Within r²SCAN+D3(BJ)-ATM, Sn-site Au (Au(Sn)) in dicalcium stannate (Ca2SnO4) (space group Pbam) (on 1 of 4 sublattice sites) is found to have a ΔE_sub of 5.98 eV.